Calculated properties

LDA predicts that a two-dimensional crystal of α-SnO (space group P4/nmm) (1L) has a calculated min. direct gap of 2.969 eV. Experiment gives bulk SnO (P4/nmm) a smallest direct gap of 2.27 eV. PBE0@PBE predicts that the (110) face of rock-salt BaS (space group Fm-3m) (slab thickness = 11.4 Å) has a calculated energy gap of 3.31 eV. In experiments on bulk BaS (rock salt, Fm-3m), the band gap is 3.78 eV (indirect). r2SCAN predicts that ordered Sn0.375Si0.125Ge0.5 (space group R3) has a D_calc of 5.692 g/cm³, an avg. NN distance rNN of 2.533 Å, a unit-cell edge length a of 10.29 Å, a unit-cell parameter c of 6.441 Å, a mean interatomic distance between germanium and its 4 nearest neighbouring atoms of 2.600 Å and a mean interatomic distance between silicon and its 4 nearest neighbouring atoms of 2.527 Å. LAK gives substitutional iron on the vanadium site in Ti3V2Ge3 (space group P63/mcm) (1 in every 8 substituted) (remark: doubtful) a DOS within ~0.4 eV of EF of 0.556 states/eV per atom, a spin polarisation in the vicinity of the Fermi level of 2.17 %, a total magnetic moment per cell of 4.179 μ_B and a maximum spin magnetic moment on a single atom of 2.784 μ_B.